Calculated properties

formula	space group	system	method	remark	result
low-density amorphous InGaZnO4 (5.24 g/cm³)	-	Ga atom (bonded to 4 O; 2.99 Å from the defect) at interstitial H (charge -1; as H on metal; nearest metals Ga at 1.6 Å, Zn at 1.8 Å, Ga at 3.0 Å, Zn at 3.2 Å and Ga at 3.3 Å)	r2SCAN meta-GGA	not checked against measurements; a learned potential made the glass; usually not the lowest form at this charge; without the cell's charged background, about 0.2 eV higher per unit of positive charge; with the core hole its sign may differ	Ga 1s binding energy shift in the initial-state approximation, relative to the Ga mean in the pristine film 0.30 eV; initial-state contribution to the Ga 1s binding energy shift, referenced to the same atom with no defect present 0.24 eV
MoP	P-6m2	free-standing 0.84 nm thick (10-10) film, 6 atomic layers, unlike faces with the top one P-terminated	RPBE on rescaled r2SCAN geometries	-	Fermi-level DOS per atom 0.855 states/(eV atom)
aqueous cleavage of the Si-O bond of SiF2-O in the ring SiF2O(SiH2O)4 (a cluster model of SiO2) by acid hydrolysis with H3O⁺	-	3 further explicit waters, etchant at 1 mol/L, associative path	B3LYP-D4/C-PCM	this method missed its lab check; probably too high, as the hydronium must stay beside the bond	ΔG(lower → upper point) at T = 25 °C using the barrier-determining pair from ωB97M-V 77.7 kJ mol⁻¹
the gas-phase reaction MoCl5 + Si(NH2)4 → Mo(NHSi(NH2)3)Cl4 + HCl	-	second reactant: a molecular model of an amino group; surface modeled: silicon nitride	ωB97X-D3(BJ) (ωB97X-V for some structures)	another of the model's groups binds in the highest saddle, which may lie too low	entropy of activation at 298 K and 1 bar (doublet pathway, from separated reactants) -196.2 J/(mol K); ZPE contribution to ΔH‡ relative to the separated reactants on the doublet surface 2.7 kJ mol⁻¹